FePtCu₂(100) surface in I-4m2, #119, t_film = 7.4 Å by HSE03 => work function φ 4.4 eV
Heusler YAu₂In(110) surface, t_film = 4.9 Å by PBEsol => work function φ 4.0 eV
Co₄Ni₃(0001) surface in P6₃/m, #176, t_film = 9.9 Å by r2SCAN => work function φ 5.0 eV
MgCu₂Zn₄(10-11) surface in R-3m, #166, t_film = 10.8 Å by BEEF-vdW (remark: doubtful: the cells may differ in a second way, such as a distortion that only some of them made, so their differences needn't come from the stated change) => work function φ 4.3 eV
A15 Fe in Pm-3n, (001) surface, 11.6 Å film by HSE06 => work function φ 3.7 eV; vs experimental value: Fe (bcc, Im-3m): work function 4.68 eV (single crystal, (001) face)
PbZnSe₂ in P6₃mc, #186, 2D form, N = 2 layers by rev-vdW-DF2 (remark: doubtful: the k-mesh, or the interpolation on it, may be too coarse) => work function φ 2.9 eV
HfTaSe2Te2 in C2/m, sheet, 1 layer by rVV10 (remark: doubtful) => work function φ 4.8 eV
Sc₂SeS(11-20) surface in P6₃/mmc, #194, t_film = 7.3 Å by LDA => work function φ 3.5 eV
RuIr4 in R-3m, (10-11) surface, 7.0 Å film by HSE06 => work function φ 5.2 eV
Ge₂Si₃C₅ in Imm2, #44, 2D form, 1-layer by rVV10 (remark: doubtful) => work function φ 4.3 eV
MgSc₅Ir₄(110) surface in P4/mmm, #123, t_film = 6.6 Å by optB88-vdW => work function φ 4.1 eV
CmPd₃, (111) thin film, roughly 7 Å in thickness, hafnium in place of the outermost curium by PBEsol => work function φ 4.8 eV
Fe₂NiTe₂, gallium dopant on an iron site in a sheet, substituted fraction x = 1/8 by HSE06 (remark: doubtful) => work function φ 4.2 eV
Y₂RhNiAl(100) surface in Imm2, #44, t_film = 6.2 Å by r2SCAN+rVV10 => work function φ 3.4 eV
2H-NbTe2 in P63/mmc, sheet, 1 layer by LDA => work function φ 5.3 eV
Co₇Ga₃(010) surface in C2/m, #12, t_film = 6.0 Å by HSE06 (remark: doubtful: the cells may be in different spin or electronic states, so their differences needn't come from the stated change) => work function φ 4.5 eV
Ti3Al7 in C2/m, (110) surface, 11.2 Å film by r2SCAN => work function φ 4.0 eV
Co3PtNi3 in P63/m, (0001) surface, 6.1 Å film by r2SCAN+rVV10 => work function φ 5.1 eV
Mg₃Ir₂PdIn₃, (10-10) thin film, about 13 Å thick, orientation given in the ordered crystal's axes, with gallium in place of the outermost indium by LDA => work function φ 4.0 eV
Ge₂Bi₂Se₅, bromine dopant on a selenium site (next to 3 Bi) in a sheet, with 20% bromine by TASK (remark: doubtful) => work function φ 4.0 eV
BaPdP(11-20) surface in P6₃/mmc, #194, t_film = 10.4 Å by PBEsol => work function φ 3.3 eV
VIrGa in P-62m, (10-10) surface, 18.6 Å film by r2SCAN+rVV10 => work function φ 4.7 eV
WFe₅Al₄(101) surface in P4/mmm, #123, t_film = 5.6 Å by HSE06 (remark: doubtful) => work function φ 4.1 eV
Pd6Au3In2Sb in Immm, (001) surface, 12.9 Å film by EV93 => work function φ 4.1 eV